Computed values

| formula | system | theory | shortest O–Rh bond length between adsorbate and surface [Å] | shortest C–Rh bond length between adsorbate and surface [Å] | largest O-C bond length inside the adsorbate [Å] | intra-adsorbate O–H bond length [Å] |
|---|---|---|---|---|---|---|
| COOH adsorbed on the (111) surface of rhodium precovered with 1.3 hfac per nm² | 1.57 nm² cell, hfac: hexafluoroacetylacetonate | rev-vdW-DF2 | 2.15 | 1.98 | 1.31 | 1.00 |